DFT results

CuSiAsTe (space group R3m) by PBEsol+D3 => D(E) averaged from about 0.2 eV below to about 0.2 eV above E$_F$ 0.294 states/eV per atom, average electron speed at the Fermi level 4.150 10⁵ m/s
SnInZr (space group Cmcm) by HSE12s (remark: doubtful: the k-mesh, or the interpolation on it, may be too coarse) => D(E) averaged from about 0.2 eV below to about 0.2 eV above E$_F$ 0.402 states/eV per atom
D022 Al$_3$Nb by PBEsol => D(E) averaged from about 0.2 eV below to about 0.2 eV above E$_F$ 0.157 states/eV per atom, average electron speed at the Fermi level 2.986 10⁵ m/s, polycrystalline shear modulus in the Voigt-Reuss-Hill approximation 111.1 GPa, modulus of elasticity (Hill average) 261.1 GPa, elastic constant C$_{11}$ 259.1 GPa, elastic constant C$_{12}$ 101.1 GPa
TiSi2-type TiGe$_2$, uniaxial strain ∥ [001]: -1% by TASK => D(E) averaged from about 0.2 eV below to about 0.2 eV above E$_F$ 0.298 states/eV per atom
Al$_2$Ni$_3$Y (space group Cmmm), in the unit cell of YNi$_3$Ga$_2$ by LDA => D(E) averaged from about 0.2 eV below to about 0.2 eV above E$_F$ 0.760 states/eV per atom
Ru$_2$Lu (space group Fd$\bar{3}$m) by HSE06 => D(E) averaged from about 0.2 eV below to about 0.2 eV above E$_F$ 0.576 states/eV per atom
Mo$_8$W (space group I4/mmm) by PBEsol => D(E) averaged from about 0.2 eV below to about 0.2 eV above E$_F$ 0.607 states/eV per atom, polycrystalline shear modulus in the Voigt-Reuss-Hill approximation 130.9 GPa, modulus of elasticity (Hill average) 340.7 GPa, elastic constant C$_{11}$ 504.9 GPa, elastic constant C$_{12}$ 172.1 GPa, elastic constant C$_{13}$ 178.0 GPa
InLu$_2$La (space group P4/mmm) by LDA => D(E) averaged from about 0.2 eV below to about 0.2 eV above E$_F$ 0.892 states/eV per atom, average electron speed at the Fermi level 3.189 10⁵ m/s